Relaxed structures from a DFT study of an O vacancy near the interface of HfO2/SiO2 on Si(110)

They can include metastable forms and reference structures, such as a clean host or a free molecule. Learned potentials proposed many of the starting structures, and made any amorphous part.

A periodic cell (H8Hf68O259Si244, charge +1, net moment 1 μB), relaxed in HSE06:
579
Lattice="10.8885 11.549 0 -10.8885 11.549 0 -0.6497 0.8591 35.8661" pbc="T T T"
Si 2.402 5.842 0.184
Si 2.398 17.406 0.196
Si -2.874 6 0.291
Si 1.186 7.899 0.329
Si -4.181 7.973 0.275
Si 6.707 7.978 0.274
Si -8.357 9.87 0.266
Si 2.553 9.854 0.258
Si -2.979 10.028 0.345
Si -4.118 15.503 0.341
Si -2.871 17.555 0.264
Si 1.18 19.46 0.346
Si 7.902 10.039 0.355
Si 6.76 15.512 0.364
Si -4.378 11.919 0.54
Si 6.499 11.93 0.536
Si -2.774 13.591 0.519
Si 8.102 13.602 0.543
Si -8.303 13.677 0.492
Si 2.586 13.681 0.479
Si 1.111 3.934 0.558
Si -9.669 11.776 0.574
Si 1.238 11.765 0.566
Si 1.112 15.49 0.554
Si 3.935 5.956 2.085
Si 3.927 17.511 2.095
Si -5.584 7.906 2.193
Si 5.306 7.904 2.195
Si -6.996 9.799 2.225
Si 3.891 9.794 2.231
Si -1.549 5.978 2.276
Si -0.161 7.912 2.288
Si -1.552 9.847 2.27
Si -5.525 15.614 2.268
Si 5.348 15.615 2.282
Si -1.552 17.525 2.264
Si -0.171 19.464 2.297
Si -1.565 21.398 2.282
Si -1.456 2.102 2.438
Si -5.701 11.751 2.412
Si 5.178 11.752 2.41
Si -1.446 13.643 2.422
Si -6.946 13.724 2.385
Si 3.93 13.724 2.386
Si -0.137 0.171 2.457
Si -0.195 4.055 2.457
Si -0.118 11.715 2.455
Si -0.194 15.603 2.454
Si 2.598 5.983 4.113
Si 2.59 17.535 4.12
Si -2.882 5.994 4.207
Si -4.269 7.891 4.165
Si 1.195 7.886 4.21
Si 6.619 7.889 4.169
Si -8.32 9.792 4.195
Si -2.891 9.804 4.208
Si 2.569 9.791 4.201
Si 7.991 9.806 4.22
Si -4.241 11.73 4.245
Si -4.222 15.618 4.222
Si 6.657 15.621 4.231
Si -2.878 17.542 4.202
Si 1.189 19.439 4.215
Si 1.213 4.088 4.308
Si -9.638 11.733 4.298
Si 1.25 11.73 4.308
Si 6.638 11.732 4.251
Si -8.342 13.705 4.268
Si -2.9 13.665 4.258
Si 2.54 13.705 4.272
Si 7.977 13.668 4.266
Si 1.208 15.637 4.312
Si -1.526 5.983 6.129
Si 3.92 5.976 6.092
Si -5.608 7.887 6.098
Si -0.146 7.888 6.145
Si 5.284 7.888 6.104
Si -6.95 9.81 6.12
Si -1.525 9.805 6.137
Si 3.938 9.809 6.126
Si -5.606 11.745 6.144
Si -5.598 15.609 6.127
Si 5.283 15.61 6.137
Si -1.526 17.534 6.133
Si 3.914 17.525 6.096
Si -1.526 21.358 6.146
Si -1.518 2.127 6.17
Si -0.163 4.065 6.213
Si -0.167 11.738 6.16
Si 5.279 11.745 6.155
Si 10.723 11.74 6.151
Si -6.949 13.683 6.153
Si -1.517 13.676 6.175
Si 3.935 13.682 6.157
Si -0.165 15.614 6.222
Si -0.149 19.441 6.152
Si -2.897 5.977 8.028
Si -4.273 7.882 8.026
Si 6.617 7.89 8.034
Si -9.656 11.742 8.015
Si 1.229 11.74 8.027
Si -2.894 17.532 8.037
Si 1.214 4.05 8.129
Si 2.583 5.965 8.06
Si 1.232 7.9 8.053
Si -8.303 9.819 8.053
Si -2.912 9.804 8.051
Si 2.585 9.819 8.058
Si 7.98 9.809 8.066
Si -4.25 11.75 8.055
Si 6.635 11.75 8.073
Si -8.312 13.681 8.066
Si -2.884 13.678 8.1
Si 2.574 13.678 8.071
Si 8.003 13.676 8.09
Si -4.244 15.601 8.05
Si 1.211 15.596 8.142
Si 6.638 15.596 8.06
Si 2.578 17.511 8.064
Si 1.231 19.451 8.059
Si -1.471 5.991 9.886
Si -5.638 7.878 9.945
Si -0.189 11.725 9.864
Si -1.466 17.545 9.898
Si -0.18 23.273 9.853
Si -1.477 2.117 9.985
Si 3.926 5.939 10.021
Si -0.138 7.912 9.956
Si 5.258 7.891 9.958
Si -6.967 9.817 10.007
Si -1.534 9.813 9.958
Si 3.912 9.825 10.02
Si 5.268 11.75 9.988
Si -5.627 11.752 9.954
Si -6.987 13.69 10.009
Si -1.481 13.669 10.009
Si 3.893 13.682 10.017
Si -5.575 15.583 9.989
Si 5.305 15.572 10.002
Si 3.914 17.475 10.027
Si -0.132 19.466 9.967
Si -1.529 21.366 9.975
Si -0.155 4.068 10.055
Si -0.158 15.617 10.074
Si -9.721 11.711 11.713
Si -2.814 5.997 11.761
Si -4.19 7.878 11.776
Si 6.717 7.884 11.788
Si 1.121 11.731 11.751
Si -4.236 11.77 11.824
Si -8.496 13.711 11.844
Si 2.369 13.713 11.842
Si -4.025 15.581 11.781
Si 6.849 15.567 11.802
Si -2.788 17.555 11.789
Si 1.242 7.862 11.863
Si -8.34 9.823 11.946
Si -2.874 9.833 11.902
Si 2.513 9.836 11.944
Si 8.043 9.83 11.94
Si 6.652 11.757 11.879
Si 8.099 13.598 11.928
Si 1.252 19.411 11.874
Si 2.565 5.949 11.977
Si -2.799 13.603 11.958
Si 2.547 17.48 11.984
Si 1.064 4.075 12.092
Si 1.027 15.611 12.134
Si -5.5 15.649 13.508
Si 5.369 15.63 13.535
Si 5.127 11.946 13.643
Si -5.725 11.968 13.598
Si -7.03 13.886 13.597
Si 3.832 13.871 13.592
Si -1.616 5.997 13.748
Si -0.118 7.806 13.741
Si -5.492 7.993 13.691
Si 5.404 8.012 13.693
Si -6.778 9.906 13.734
Si 4.054 9.88 13.739
Si -10.958 11.687 13.655
Si -0.151 11.729 13.689
Si 4.095 6.007 13.791
Si -1.427 9.712 13.791
Si 4.074 17.543 13.795
Si -1.598 17.553 13.795
Si -0.06 19.339 13.788
Si -1.389 21.234 13.84
Si -1.573 1.898 13.972
Si -0.428 4.01 14.064
Si -1.702 13.444 14.088
Si -0.483 15.527 14.142
O -9.607 11.859 14.641
O 1.182 11.917 14.69
H -4.971 12.188 14.833
H -2.598 6.173 14.855
H 5.829 12.181 14.908
H -2.594 17.771 14.882
O -4.541 8.334 14.992
O 6.34 8.381 14.996
O -7.564 14.333 15.127
O 3.262 14.323 15.105
O 0.73 7.874 15.18
O -2.147 9.354 15.241
O -5.223 15.51 15.174
O 5.604 15.49 15.21
O 0.848 19.393 15.191
O 3.535 5.476 15.282
O 3.696 9.564 15.334
O 8.382 12.985 15.267
O 3.49 17.018 15.28
O -2.123 20.867 15.286
O -7.027 9.682 15.362
O -2.644 13.014 15.406
O 0.201 4.248 15.6
O 0.141 15.723 15.681
Si -6.741 15.587 15.828
Si 4.07 15.569 15.83
Si -3.598 9.227 15.943
Si 7.292 9.247 15.962
O 6.932 10.828 16.137
O -4.024 10.782 16.177
Si -9.566 11.568 16.215
Si 1.235 11.593 16.257
O 0.347 10.247 16.411
O 0.475 21.753 16.395
Si 7.807 12.146 16.525
Si 0.756 8.689 16.558
Si -3.249 12.139 16.649
Si 0.939 20.211 16.571
Si 3.325 9.826 16.861
Si -7.414 9.912 16.89
O 2.692 11.317 16.885
O -8.125 11.368 16.905
O -10.25 12.774 16.982
Si -0.202 4.524 17.122
O 0.617 12.785 17.091
O 2.227 8.685 17.241
Si -0.228 16.034 17.209
O 2.429 20.252 17.207
O -1.617 5.319 17.293
O -3.629 8.468 17.361
O 7.164 8.548 17.403
O 6.831 13.147 17.361
O 3.974 15.436 17.416
O -6.78 15.482 17.419
O -1.58 16.924 17.37
O -0.296 8.109 17.619
O 8.962 11.66 17.553
O -4.305 12.983 17.572
O -2.062 11.675 17.658
O -0.05 19.631 17.679
O 0.943 5.359 17.899
O 0.953 16.849 17.947
O -0.451 3.186 17.991
O 4.421 9.8 18.044
O -6.332 9.93 18.1
O -0.485 14.722 18.122
Si 0.57 2.01 18.359
Si 0.524 13.53 18.498
O -3.961 5.861 18.628
Si -2.375 5.65 18.656
Si -2.261 17.402 18.734
O -3.849 17.55 18.734
Si 6.309 13.113 18.889
O -8.902 14.007 19.001
Si -4.321 13.383 19.147
O -1.929 7.164 19.237
Hf -4.04 7.951 19.183
Si -0.487 7.979 19.193
O 1.959 13.944 19.153
O -1.878 18.964 19.186
Si -0.357 19.608 19.244
Hf 6.868 8.117 19.272
O 5.966 14.654 19.347
Hf -7.185 15.312 19.328
Hf 9.286 11.224 19.424
O -3.556 14.762 19.387
Hf 3.791 15.329 19.358
Si 1.213 5.603 19.494
Hf -1.723 11.142 19.498
Si 1.239 17.098 19.531
O 0.02 1.086 19.609
Si 4.268 9.442 19.629
O 2.784 5.527 19.738
O 4.664 7.837 19.691
O -6.104 7.977 19.717
Si -6.632 9.561 19.67
O -0.034 12.536 19.692
O 2.827 17.073 19.686
O 7.975 9.743 19.808
O -5.83 13.63 19.786
O -2.152 4.665 19.931
O 0.661 7.093 19.874
O -3.172 9.628 19.887
O 7.41 12.358 19.86
O -0.568 9.391 19.985
O -3.559 12.196 20.017
O 0.632 18.556 19.963
O -0.365 21.054 19.977
O -8.112 9.909 20.148
O -1.867 16.61 20.1
O 2.965 10.042 20.337
O 0.41 4.548 20.404
O 5.622 9.926 20.381
O 0.619 15.959 20.483
O -5.852 16.401 20.539
Hf -4.079 4.556 20.698
Hf -3.863 16.184 20.731
O 4.885 16.499 20.707
O -5.611 10.196 20.751
O 3.583 14.029 20.926
O -4.196 6.737 21.013
Hf 1.804 12.89 21.127
Hf -9.241 13.09 21.087
O -7.858 14.565 21.142
O -4.159 18.385 21.051
Hf 4.548 6.682 21.474
Hf 7.062 10.833 21.491
O -1.8 11.248 21.539
O 9.104 11.419 21.489
Hf 4.478 18.339 21.512
Hf -3.935 10.8 21.63
O -7.691 12.103 21.823
Hf -0.86 4.891 21.9
Hf -0.751 16.173 21.912
O 0.787 11.159 21.965
O -10.153 11.275 22.001
Hf -6.26 13.714 21.976
O 6.371 14.541 22.005
O 3.041 19.621 22.039
O -1.355 7.258 22.072
O 3.115 7.983 22.082
O -4.464 14.686 22.096
O -1.28 19.131 22.145
Hf -0.884 9.371 22.236
Hf -8.401 10.088 22.159
Hf -0.848 21.097 22.222
Hf 2.504 9.971 22.326
O 3.18 12.016 22.362
O -2.962 5.017 22.47
O 7.796 9.288 22.517
Hf 4.676 13.581 22.512
O -2.75 16.655 22.512
O -3.011 9.174 22.603
O 5.705 11.784 22.627
O -5.201 12.066 22.623
O -1.383 3.078 22.724
O 1.057 13.76 22.694
O -1.434 14.425 22.731
O 1.031 2.196 22.84
O 3.439 5.58 22.823
Hf -3.205 7.112 22.824
O 3.299 17.257 22.827
Hf -3.076 18.732 22.814
O 0.574 5.524 22.986
O 0.93 8.72 22.985
O 0.464 17.154 23.002
O 0.948 20.448 23.007
O -5.286 7.491 23.127
Hf -0.769 0.99 23.245
O 5.659 7.366 23.168
Hf -0.716 12.427 23.171
Hf 1.824 6.931 23.493
Hf 1.715 18.604 23.464
Hf 7.617 14.595 23.661
O -7.111 10.085 23.783
O -2.642 12.481 23.82
O 8.21 12.718 23.794
O -7.098 14.443 23.751
Hf -3.286 14.434 23.772
O 3.578 14.657 23.789
O 3.791 9.888 23.944
O -1.024 10.497 23.86
O -1.163 22.14 23.888
O 5.872 16.312 24.437
O -4.884 16.232 24.502
O -4.607 10.168 24.574
Hf 4.982 11.488 24.631
Hf -5.931 11.733 24.568
O 5.806 13.441 24.566
Hf -6.846 16.387 24.571
Hf 3.914 16.555 24.601
O -2.555 6.621 24.721
Hf 4.965 8.373 24.732
Hf -6.041 8.571 24.67
O 6.347 9.997 24.721
Hf -8.976 13.873 24.747
O -4.786 13.419 24.829
Hf 1.904 13.891 24.799
O -2.574 18.337 24.79
O 3.302 18.754 24.842
O 3.372 7.046 24.889
O 0.219 12.726 24.946
O -10.716 12.761 25.021
O 2.118 4.292 25.293
Hf -2.61 10.547 25.342
O -7.773 12.343 25.267
O 3.182 12.365 25.285
O 0.715 6.785 25.372
O 2.015 15.879 25.374
O 0.682 18.358 25.375
Hf 8.319 10.415 25.493
O -3.069 3.499 25.61
O -2.911 15.058 25.672
O -1.299 9.111 25.888
Hf -3.806 5.462 26.017
O -5.051 7.116 26.007
O -1.054 20.757 26.024
Hf -1.095 7.262 26.1
Hf -3.715 16.966 26.055
O -5.015 18.6 26.114
Hf -1.078 18.868 26.135
O -1.956 12.018 26.411
O 8.884 11.973 26.439
O -6.372 9.278 26.62
O -5.653 11.822 26.629
O 5.381 11.816 26.63
Hf 6.313 13.892 26.624
O 3.915 5.413 26.722
O 4.555 9.235 26.693
O 3.827 17.041 26.706
Hf 1.78 5.679 26.835
Hf -4.445 13.884 26.777
O -9.288 13.61 26.893
O 1.578 13.583 26.902
Hf 1.685 17.273 26.912
O -3.533 9.931 27.031
Hf -10.989 12.071 27.035
Hf -0.092 12.082 27.036
O 7.423 9.704 27.147
O -6.474 14.118 27.227
O 4.332 14.119 27.195
O -2.332 6.108 27.313
O 6.136 15.832 27.347
O 1.729 10.824 27.364
O -9.181 10.855 27.399
Hf 3.242 12.333 27.422
Hf -7.645 12.357 27.422
O -2.288 17.683 27.351
Hf -6.436 7.387 27.499
O -4.633 15.808 27.456
O 0.149 4.691 27.575
Hf 4.467 7.343 27.571
O 0.108 16.188 27.623
O 2.453 19.16 27.65
O 2.452 7.544 27.651
Hf -5.142 10.259 27.943
O -0.149 7.432 27.964
Hf 5.796 10.183 27.997
O -0.054 18.887 27.97
Hf 1.104 9.036 28.288
Hf 1.093 20.609 28.289
O 6.826 13.372 28.427
Hf 4.375 15.755 28.438
O -0.438 1.753 28.459
O 2.454 4.545 28.506
O -0.508 10.467 28.459
O -4.065 13.089 28.513
O -0.446 13.301 28.478
Hf -6.491 15.733 28.458
O 2.43 16.097 28.517
O -0.548 21.978 28.485
Hf 1.024 3.043 28.708
Hf 1.006 14.588 28.745
O -5.496 8.531 28.942
Hf -1.138 5.672 28.983
O 5.391 8.502 29.031
O -6.616 11.447 29.017
O 4.311 11.443 28.991
Hf -1.138 17.22 29.024
O 4.897 17.631 29.046
O -5.991 17.603 29.111
O 2.608 13.345 29.268
O -8.271 13.382 29.275
O 7.954 11.367 29.469
O -2.668 4.653 29.737
O -2.84 11.268 29.718
Si -1.357 10.646 29.843
O -2.654 16.192 29.785
Si -1.506 22.203 29.782
Si 7.29 12.802 29.85
Si -3.588 12.679 29.993
O 0.158 4.329 30.128
O 1.73 8.959 30.09
O 1.681 20.521 30.105
O 0.171 15.907 30.169
O -1.602 9.169 30.34
O -6.213 14.829 30.346
O 4.633 14.865 30.327
O -1.959 20.779 30.302
O -1.157 6.741 30.639
Hf -6.807 12.684 30.609
Hf 4.09 12.693 30.586
O -2.584 13.748 30.634
O 8.343 13.761 30.58
O -1.169 18.394 30.61
Hf -5.516 7.236 30.651
Hf 5.339 7.191 30.739
O 6.027 12.519 30.808
O -0.636 23.031 30.849
O -0.441 11.495 30.859
O -4.879 12.434 30.917
O -3.653 7.597 31.035
Si -2.733 3.749 31.065
Si -2.741 15.288 31.111
Si -2.086 7.915 31.212
O -3.696 19.02 31.201
Si -2.159 19.491 31.233
O -6.923 8.392 31.336
O 3.959 8.38 31.42
Si 2.366 8.478 31.518
Si 2.376 20.021 31.499
O 0.378 2.289 31.611
O 0.419 13.87 31.623
Si 0.025 3.878 31.701
Si 0.036 15.448 31.736
Si 5.177 15.599 31.726
O 4.859 17.155 31.719
Si -5.719 15.566 31.758
O -6.101 17.107 31.772
O 1.757 7.035 31.919
O -4.122 15.438 31.92
O 6.77 15.418 31.869
O 1.793 18.567 31.908
O -1.521 4.081 32.107
O 3.321 11.748 32.12
O -7.641 11.763 32.116
Si -11.189 12.429 32.099
Si -0.209 12.446 32.128
O -1.515 15.619 32.14
O 1.086 4.637 32.649
O 1.966 9.516 32.673
O 1.085 16.205 32.694
O -1.83 19.96 32.742
O 2.005 21.025 32.691
O -1.872 8.333 32.756
O -6.48 14.604 32.837
O 4.415 14.661 32.828
O -1.592 12.645 32.931
O 9.238 12.684 32.939
O -10.096 11.721 33.029
Si -8.656 11.011 33.128
Si 2.294 11.023 33.143
O 0.893 11.813 33.1
Si 1.266 6.171 33.185
Si 1.278 17.749 33.194
O -0.202 6.587 33.678
O -0.193 18.186 33.664
Si -1.308 7.669 34.094
Si -1.301 19.265 34.082
O 2.257 6.389 34.468
Si -1.917 12.683 34.509
Si 8.966 12.708 34.523
Si -6.538 14.582 34.471
Si 4.359 14.614 34.462
O 2.261 17.971 34.48
O 2.754 10.931 34.703
O -8.203 10.971 34.691
O -2.493 18.487 34.845
O -2.487 6.899 34.88
H -5.729 8.805 34.947
O -2.711 11.32 34.898
O 8.186 11.34 34.924
O -2.728 14.026 34.927
O -8.078 14.604 34.95
O 2.818 14.62 34.942
O -5.767 15.934 34.948
O -0.616 8.812 35.002
H 5.154 8.814 34.95
O -5.853 13.22 35.023
O 5.044 13.248 35.01
O 8.163 14.049 34.959
O 5.123 15.962 34.957
O -0.619 20.389 35.017
O -0.481 1.244 35.206
O -0.499 12.773 35.232
H -0.479 4.614 35.284
H -0.484 16.185 35.281
